Tl2TiCl2F4 (#12) by r2SCAN meta-GGA → Cl 3p PDOS per atom integrated over occupied states 5.4, occupied Cl 3p band center relative to the valence band maximum -1.68 eV, F 2p PDOS per atom integrated over occupied states 5.5, occupied F 2p band center relative to the valence band maximum -3.40 eV
AgNiF6 (#14) by r2SCAN+U → Ni–F nearest-neighbor distance 1.83 Å, Ag–F nearest-neighbor distance 2.05 Å
CaMn2C2 (#139) by r2SCAN meta-GGA → average partial charge on calcium by Bader partitioning 1.44 e, average partial charge on manganese by Bader partitioning 0.81 e, average partial charge on carbon by Bader partitioning -1.53 e
RbGaBr3 (#14) by r2SCAN+rVV10 → m_h* (15° from a) 4.0 mₑ, effective hole mass along a direction tilted 15° from the normal to the a–b plane 5.4 mₑ, hole mass along the b-axis 9.1 mₑ
Ba2LaCo2TaO8 (P2/m) by r2SCAN+U → hole effective mass along [100] 0.88 mₑ, hole mass along the b-axis 1.0 mₑ
1T-SiTe2 by r2SCAN+rVV10 → ε_2^inter(0.5 eV) 5.6, ε_2^inter(0.75 eV) 7.2, ε_2^inter(1 eV) 6.4, ε_2^inter(1.25 eV) 6.3, ε_2^inter(1.5 eV) 6.8, ε_2^inter(2 eV) 11
RaSrO2 (#166) by r2SCAN shifted to the HSE06 gap → energy at which direct absorption first reaches 1 per micrometre 3.92 eV, calculated absorption onset energy minus bandgap 0.09 eV, energy at which direct absorption first reaches 10 per micrometre 4.87 eV, direct absorption coefficient at 589 nm 0.00 per μm, photovoltaic efficiency limit of a 0.5 μm film from direct optical transitions 0.1 %
BaAu4SnSb2 (P4/mmm) by r2SCAN+rVV10 → absorption cross section per particle volume (C_abs/V) for a small sphere immersed in water, 400 to 700 nm 15 μm²/μm³, absorption cross section per particle volume (C_abs/V) for a small sphere immersed in water, 700 to 1350 nm 5.2 μm²/μm³